Simulation summary

Compound & Space group & Case & Theory & Remark & Result \\
\hline
monoclinic hafnium(IV) oxide & - & niobium substitutional on hafnium adjacent to a lutetium substitutional on hafnium, charge +1, spin 1/2, about C1 symmetry, nucleus: Nb with 7 O at 1.89 to 2.25 Å, part of the defect, 3.7 Å from the atom with the most spin & DD-PBE0 on HSE06 geometries & not checked against measurements; the sign means little, as η is near 1 & CQ(⁹³Nb) -67.5 MHz \\
rutile GeO2 & P42/mnm & Ag on Ge's site, charge -1, spin 1, about D2h symmetry, nucleus: Ge with 6 O at 1.82 to 1.92 Å, 3.46 Å from the atom with the most spin, mean of 4 alike & HSE06 hybrid DFT & the isotropic part lacks core polarization & ⁷³Ge A-tensor principal component with the smallest absolute value -0.64 MHz; intermediate-magnitude principal value of the ⁷³Ge hyperfine tensor -0.66 MHz; largest-magnitude principal value of the ⁷³Ge hyperfine tensor -1.21 MHz \\
the reaction Si2Cl6* → 2 SiCl3* on Si-terminated tetragonal MoSi2(112) precovered with 4.8 I per nm² & - & 1.24 nm² cell & harmonic transition-state theory on rev-vdW-DF2 & this method missed its lab check on clean surfaces' barriers; the barrier may be too high, as the path starts above the reactants' lowest state; the surface itself rearranges; the layer rearranges into a higher form than its reference, and a lower one may exist; may be too fast, as any rise to the separated fragments isn't counted & log10 of the forward rate constant in s⁻¹ at 200 °C -15.9; log10 of the forward rate constant in s⁻¹ at 300 °C -11.1; log10 of the forward rate constant in s⁻¹ at 400 °C -7.7; log10 of the reactive sticking coefficient at 300 °C, neglecting site blocking by the layer -25.0 \\
AlH2Cl(ads) → AlH2(ads) + Cl(ads) on Al/Cu-terminated θ-CuAl2(101) & - & - & RPBE//rev-vdW-DF2 & this method puts whole depositions too far uphill & surface reaction energy ΔE, each adsorbate in its own cell 0.19 eV \\
amorphous In-Ga oxide (In:Ga = 1:2) & - & Ga atom (neighbours O at 1.83, 1.83 and 1.91 Å; nearest metal Ga at 2.68 Å; 4.28 Å from the defect) with the most spin in its sphere at an O vacancy holding one H (charge 0; as H on metal; the missing O was bonded to 4 Ga; nearest metals Ga at 1.7 Å, Ga at 2.0 Å, Ga at 2.1 Å, Ga at 2.1 Å and Ga at 3.3 Å) & LAK on r2SCAN geometries & a learned potential made the glass; this form is never the stable one in HSE06 & s-projected atomic spin population (PAW sphere) 0.083 electrons; np↑ − np↓ within the atomic PAW sphere 0.099 electrons; net spin of d character in the atom's projector augmented-wave sphere 0.017 electrons \\
hexagonal La2O3 & P-3m1 & N on O's site next to N on O's site, charge +1, spin 1/2, on the O site with 6 La at a mean 2.73 Å and the O site with 4 La at a mean 2.39 Å, about Cs symmetry, nucleus: La with 6 O at 2.33 to 2.73 Å and 1 N at 2.91 Å, 2.91 Å from the atom with the most spin, mean of 2 alike & r2SCAN on HSE06 geometries & this charge is never the stable one; the isotropic part lacks core polarization & A_iso(¹³⁹La) -1.07 MHz; anisotropic ¹³⁹La hyperfine coupling constant b (A∥ = a + 2b) 2.66 MHz \\
gas-phase abstraction reaction of F atoms with Ga(C2H5)3 to give Ga(C2H4)(C2H5)2 and HF & - & - & ωB97X-D3(BJ) & - & internuclear separation of the reacting C–H bond in the first reactant 1.10 angstrom; Mayer bond order of the reacting C-H bond in the first reactant 0.97; first reactant's Hirshfeld charge on gallium 0.50 e; q(C) at the reaction center of reactant 1 (Hirshfeld) -0.13 e \\
bare (10-10) surface of AlN & - & ordered monolayer of the thiol C7H8S (R-SH → RS* + H*, R = benzyl, H* on a surface anion), 3.24 molecules per square nanometre, with 1 in the computational cell & rev-vdW-DF2 & this kind of calculation missed its lab check; such changes were mostly too negative & Φ_coated − Φ_uncoated (step in E_vac at zero band bending) -0.74 eV \\
H interstitial in amorphous In-Sn-Zn-O (In:Sn:Zn = 4:1:1) & - & sample average & HSE06 (relaxed in HSE06) + transition-state theory with r2SCAN prefactors & a learned potential made the glass; the activation energy is too high, to judge by measurements on In-Ga-Zn oxides & log10 D (cm²/s) at 100 °C, q = +1 -17.5; log10 D (cm²/s) at 200 °C, q = +1 -14.0; log10 D (cm²/s) at 300 °C, q = +1 -11.8; log10 D (cm²/s) at 400 °C, q = +1 -10.2 \\
gas-phase dissociative electron attachment e⁻ + YCl2(OSiMe3) → YCl2 + OSiMe3⁻ & - & - & ωB97M-V//ωB97X-D3(BJ) & not checked against measurements & 0 K thermochemical threshold energy 2.95 eV \\
HF2⁻-driven scission of the Hf–O bond of Hf(OH)3–OY(OH)2(H2O), a cluster model of doped or mixed HfO2, in aqueous solution & - & 1 M etchant, 3 more waters treated explicitly, bond from the metal to the incoming group forms first & ωB97M-V/SMD//B3LYP-D4 & this method missed its lab check; the metal has fewer neighbors than in many solids, so may react far more easily than its film; the metal may hold too few waters; ωB97M-V's barriers on metals are below measured ones; forms with a further bridge, which can be much lower, were left out & effective activation Gibbs energy at 25 °C (maximum rise above the lowest preceding minimum, reactants included) 70.0 kJ mol⁻¹; per-bond log10 TST rate (rate in s⁻¹) for 1 M etchant at T = 25 °C 0.5 \\
the aqueous cleavage of the Zn-O bond of Zn(OH)(H2O)2-OGa(OH)2(H2O) (a cluster model of an oxide of In, Ga, Zn or Sn, such as IGZO or ITO) by HF with H3O⁺ & - & 3 further explicit waters, etchant at 1 mol/L, its parts already together, a path on which the metal first binds the new group & PBE0-D3(BJ)/SMD//B3LYP-D4 & this method missed its lab check; the metal has fewer neighbors than in many solids, so may react far more easily than its film; the metal may hold too few waters; ωB97M-V's barriers on metals are below measured ones; forms with a further bridge, which can be much lower, were left out & effective activation Gibbs energy at 25 °C (maximum rise above the lowest preceding minimum, reactants included) 29.1 kJ mol⁻¹; common logarithm of the transition-state theory (TST) rate per bond per second with 1 molar pre-associated etchant at 25 °C 7.7 \\
zinc-blende ZnSe & F-43m & vacancy of Se, net spin 0 μB at charge +2 and 1 μB at charge +1 & r2SCAN + one-dimensional multiphonon theory with HSE06 coupling & one charge is never the lowest (negative U); one vibration describes it poorly; from an extrapolated curve; near or past the s-wave limit, so it only shows fast capture; such values missed their lab check badly, and real capture can be far faster & electron trapping cross-section at 300 K, direct multiphonon mechanism, trap charge +2 before capture 4.1e-13 cm² \\
bare InP(110) & - & band of the C-H stretch of CH3 bonded to N (the higher in wavenumber of 2 such; one mode per cell) at the reacting site after the step SiMe3(NMe2) → SiMe3* + NMe2*, 1.5 nm² cell & GGA-PBEsol & the product may have lower forms & harmonic frequency ω 2883 1/cm \\
gas-phase ligand exchange Ru(EtCp)(dmpd) + AlCl3 → Ru(dmpd)Cl + Al(EtCp)Cl2 & - & dmpd: 2,4-dimethylpentadienyl & transition-state theory with Eckart tunneling on ωB97M-V//ωB97X-D3(BJ) & not checked against measurements; in ωB97M-V at 300 °C it's limited by the products' separation, so only an upper bound; a lower saddle may exist; the pair may be trapped as a complex & log₁₀ reaction probability per collision (100 °C, high-pressure limit) -26.5; log₁₀ reaction probability per collision (200 °C, high-pressure limit) -20.5; log₁₀ reaction probability per collision (300 °C, high-pressure limit) -16.7; log₁₀ reaction probability per collision (400 °C, high-pressure limit) -14.0 \\
gallium mononitride & - & indium substitutional on gallium adjacent to an iron substitutional on gallium, charge +1, spin 2, about Cs symmetry, nucleus: In with 4 N at 2.09 to 2.16 Å, part of the defect, 3.2 Å from the atom with the most spin & DD-PBE0 on HSE06 geometries & the isotropic part lacks core polarization & isotropic hyperfine coupling constant a_iso for ¹¹⁵In 26.8 MHz; anisotropic ¹¹⁵In hyperfine interaction constant b (A∥ = a + 2b) -0.10 MHz \\